Calculated properties

Q: What does LDA give for TiCo₂NiSi₅ (P3m1) (remark: doubtful: it includes the strain energy of another functional's geometry)?
A: The formation energy is -0.62 eV atom⁻¹.

Q: What does RPA@r2SCAN give for BaCaSeTe (R3m)?
A: The formation energy is -2.11 eV atom⁻¹.

Task: estimate the r2SCAN result for WMoO₆ (P3m1).
Answer: formation energy -2.19 eV atom⁻¹

Task: estimate the r2SCAN result for B5P2AsSb2 (Imm2).
Answer: formation energy 0.03 eV atom⁻¹

Q: What does MACE-MPA-0 (machine-learned potential) give for Au₈In₂Bi (P1̄) (remark: doubtful)?
A: The formation energy is -0.07 eV atom⁻¹.

Task: estimate the PBEsol result for Hf3TiIr6 (Amm2).
Answer: formation energy -0.66 eV atom⁻¹

Task: estimate the SCAN result for VReFe₄ (F4̄3m) (remark: doubtful: it includes the strain energy of another functional's geometry).
Answer: formation energy 0.07 eV atom⁻¹

Q: What does HSE06 give for NbTaAl (P6₃/mmc) (remark: doubtful: it includes the strain energy of another functional's geometry)?
A: The formation energy is -0.26 eV atom⁻¹.

Task: estimate the LDA result for Hf₄Se (Pm3̄m) (remark: doubtful: it includes the strain energy of another functional's geometry).
Answer: formation energy 0.06 eV atom⁻¹

Task: estimate the rMS-RPBEl result for W₅Rh (P4/mmm).
Answer: formation energy 0.14 eV atom⁻¹

Q: What does PET-OMat-S (machine-learned potential) give for CsHg₂InTe₄ (I222)?
A: The formation energy is -0.45 eV atom⁻¹.

Task: estimate the RPA@PBEsol result for VCu₂ (Immm) (remark: doubtful: it includes the strain energy of another functional's geometry).
Answer: formation energy 0.12 eV atom⁻¹

Task: estimate the r2SCAN+rVV10+SOC result for Mo6SnGa (P4/mmm).
Answer: formation energy 0.16 eV atom⁻¹

Q: What does r2SCAN+SOC give for Ga₄SnSb₂Te (Fmm2) (ordered, space group Fmm2) (remark: doubtful: it includes the strain energy of another functional's geometry)?
A: The formation energy is -0.19 eV atom⁻¹.

Task: estimate the PET-OMat-S (machine-learned potential) result for CrAg2 (I4/mmm).
Answer: formation energy 0.38 eV atom⁻¹

Task: estimate the WC result for K₂TcFCl₅ (I4mm) (remark: doubtful: it includes the strain energy of another functional's geometry).
Answer: formation energy -1.62 eV atom⁻¹